DFT results

## In₉Ga₃Se₆TeS₅ [P31m]
PET-OMat-S (machine-learned potential) results
remark: doubtful: it includes the strain energy of another functional's geometry
energy of formation: -0.50 eV per atom